First-principles data

We ran DFT-PBE on Ti2CoAl3 (P4mm) (at 2.5 GPa) and found that its density of states within about 0.2 eV of the Fermi level is 0.777 states/eV per atom.